Computed values

| compound | space group | experimental value | theory | result |
|---|---|---|---|---|
| La3CuSe6 | P2_1/m | - | r2SCAN+rVV10 shifted to the HSE06 gap | long-wavelength limit of the optical refractive index n∞ 3.02; high-frequency dielectric constant 9.09; n at 589 nm 4.55; static electronic birefringence 0.909; double refraction for 589 nm light 3.858; optical absorption edge at 1 μm⁻¹ (direct transitions only) 1.88 eV |
| Li2HgZnF6 | R3 | - | r2SCAN shifted to the HSE06 gap | long-wavelength limit of the optical refractive index n∞ 1.57; high-frequency dielectric constant 2.48; n at 589 nm 1.59; static electronic birefringence 0.024; double refraction for 589 nm light 0.025; Abbe number Vd 50 |
| NaBaBiHfO6 | F-43m | - | r2SCAN shifted to the HSE06 gap | long-wavelength limit of the optical refractive index n∞ 2.03; high-frequency dielectric constant 4.11; n at 589 nm 2.09; Abbe number Vd 23; optical absorption edge at 1 μm⁻¹ (direct transitions only) 3.95 eV; computed excess of the optical onset over the energy gap 0.82 eV |
| Na3Sn2TaSe6 | C2/m | - | r2SCAN+rVV10 shifted to the HSE06 gap | long-wavelength limit of the optical refractive index n∞ 4.25; high-frequency dielectric constant 18.1; n at 589 nm 2.22; static electronic birefringence 2.130; double refraction for 589 nm light 1.315; optical absorption edge at 1 μm⁻¹ (direct transitions only) 0.72 eV |
| K2NiFe(CN)6 | Fm-3m | - | r2SCAN shifted to the HSE06 gap | long-wavelength limit of the optical refractive index n∞ 1.70; high-frequency dielectric constant 2.89; n at 589 nm 1.72; Abbe number Vd 44; optical absorption edge at 1 μm⁻¹ (direct transitions only) 6.93 eV; computed excess of the optical onset over the energy gap 1.82 eV |
| C7H8N2O3S | P-1 | - | r2SCAN+rVV10 shifted to the HSE06 gap | long-wavelength limit of the optical refractive index n∞ 1.78; high-frequency dielectric constant 3.15; n at 589 nm 1.82; static electronic birefringence 0.346; double refraction for 589 nm light 0.388; Abbe number Vd 25 |
| SrTi(PO4)2 | C2/m | - | r2SCAN shifted to the HSE06 gap | long-wavelength limit of the optical refractive index n∞ 1.79; high-frequency dielectric constant 3.19; n at 589 nm 1.82; static electronic birefringence 0.062; double refraction for 589 nm light 0.071; Abbe number Vd 28 |
| RbYPo2 | R-3m | - | r2SCAN shifted to the HSE06 gap + SOC | long-wavelength limit of the optical refractive index n∞ 2.74; high-frequency dielectric constant 7.50; n at 589 nm 3.61; static electronic birefringence 0.246; double refraction for 589 nm light 0.660; optical absorption edge at 1 μm⁻¹ (direct transitions only) 1.68 eV |
| Rb2N2Cl | C2/m | - | r2SCAN+rVV10 shifted to the HSE06 gap | long-wavelength limit of the optical refractive index n∞ 2.05; high-frequency dielectric constant 4.22; n at 589 nm 2.39; static electronic birefringence 0.928; double refraction for 589 nm light 4.125; optical absorption edge at 1 μm⁻¹ (direct transitions only) 1.80 eV |
| AgInGeS4 | I-4 | - | r2SCAN+rVV10 shifted to the HSE06 gap | long-wavelength limit of the optical refractive index n∞ 2.39; high-frequency dielectric constant 5.72; n at 589 nm 2.54; static electronic birefringence 0.061; double refraction for 589 nm light 0.065; Abbe number Vd 11 |
| AmGe2VO7 | C2 | - | r2SCAN+U shifted to the HSE06 gap | long-wavelength limit of the optical refractive index n∞ 1.90; high-frequency dielectric constant 3.61; n at 589 nm 1.95; static electronic birefringence 0.084; double refraction for 589 nm light 0.109; Abbe number Vd 17 |
| Li5Ni3Co2O10 | P-1 | - | r2SCAN+U shifted to the HSE06 gap | long-wavelength limit of the optical refractive index n∞ 3.02; high-frequency dielectric constant 9.13; static electronic birefringence 1.258; double refraction for 589 nm light 3.189; optical absorption edge at 1 μm⁻¹ (direct transitions only) 1.46 eV; computed excess of the optical onset over the energy gap 0.01 eV |
| SbBO3 | Cc | - | r2SCAN+rVV10 shifted to the HSE06 gap | long-wavelength limit of the optical refractive index n∞ 1.89; high-frequency dielectric constant 3.58; n at 589 nm 1.94; static electronic birefringence 0.117; double refraction for 589 nm light 0.131; Abbe number Vd 30 |
| K2SmHoTe4 | P2/m | - | r2SCAN+rVV10 shifted to the HSE06 gap | long-wavelength limit of the optical refractive index n∞ 2.51; high-frequency dielectric constant 6.30; n at 589 nm 2.83; static electronic birefringence 0.182; double refraction for 589 nm light 0.338; optical absorption edge at 1 μm⁻¹ (direct transitions only) 2.75 eV |
| KLi2Bi3S6 | C2/m | - | r2SCAN shifted to the HSE06 gap | long-wavelength limit of the optical refractive index n∞ 2.82; high-frequency dielectric constant 7.96; n at 589 nm 3.16; static electronic birefringence 0.239; double refraction for 589 nm light 0.341; optical absorption edge at 1 μm⁻¹ (direct transitions only) 2.50 eV |
| Zn2InGaO5 | Cm | - | r2SCAN shifted to the HSE06 gap | long-wavelength limit of the optical refractive index n∞ 1.93; high-frequency dielectric constant 3.72; n at 589 nm 1.99; static electronic birefringence 0.019; double refraction for 589 nm light 0.017; optical absorption edge at 1 μm⁻¹ (direct transitions only) 2.92 eV |
| K4AcPu3O12 | I4/mmm | - | r2SCAN shifted to the HSE06 gap | long-wavelength limit of the optical refractive index n∞ 2.09; high-frequency dielectric constant 4.37; n at 589 nm 2.23; static electronic birefringence 0.033; double refraction for 589 nm light 0.006; optical absorption edge at 1 μm⁻¹ (direct transitions only) 2.61 eV |
| BaMgSnS4 | Fdd2 | - | r2SCAN+rVV10 shifted to the HSE06 gap | long-wavelength limit of the optical refractive index n∞ 2.16; high-frequency dielectric constant 4.66; n at 589 nm 2.25; static electronic birefringence 0.087; double refraction for 589 nm light 0.105; Abbe number Vd 17 |
| CaMn2O4-type manganese(II,III) oxide | - | Mn3O4 (I41/amd): refractive index = 2.46; Mn3O4 (hausmannite, I41/amd): size of the birefringence = 0.31 (at 589 nm, uniaxial negative) | r2SCAN+U shifted to the HSE06 gap | long-wavelength limit of the optical refractive index n∞ 2.42; high-frequency dielectric constant 5.83; n at 589 nm 2.65; static electronic birefringence 0.106; double refraction for 589 nm light 0.217; optical absorption edge at 1 μm⁻¹ (direct transitions only) 2.58 eV |
| VPO4·H2O | C2/c | - | r2SCAN+U shifted to the HSE06 gap | long-wavelength limit of the optical refractive index n∞ 1.74; high-frequency dielectric constant 3.02; n at 589 nm 1.77; static electronic birefringence 0.189; double refraction for 589 nm light 0.210; Abbe number Vd 35 |
| Ca3SnBr8 | R-3m | - | r2SCAN+rVV10 shifted to the HSE06 gap | long-wavelength limit of the optical refractive index n∞ 1.92; high-frequency dielectric constant 3.70; n at 589 nm 1.99; static electronic birefringence 0.061; double refraction for 589 nm light 0.068; Abbe number Vd 19 |
| Fr2KI3 | P-3m1 | - | r2SCAN+rVV10 shifted to the HSE06 gap | long-wavelength limit of the optical refractive index n∞ 1.73; high-frequency dielectric constant 2.99; n at 589 nm 1.77; static electronic birefringence 0.010; double refraction for 589 nm light 0.012; Abbe number Vd 27 |
| Sr(IO3)2·H2O | C2/c | - | r2SCAN shifted to the HSE06 gap | long-wavelength limit of the optical refractive index n∞ 1.87; high-frequency dielectric constant 3.49; n at 589 nm 1.91; static electronic birefringence 0.122; double refraction for 589 nm light 0.134; Abbe number Vd 31 |
| tetragonal lanthanum vanadate | - | - | r2SCAN shifted to the HSE06 gap | long-wavelength limit of the optical refractive index n∞ 2.00; high-frequency dielectric constant 4.01; n at 589 nm 2.05; static electronic birefringence 0.163; double refraction for 589 nm light 0.177; Abbe number Vd 28 |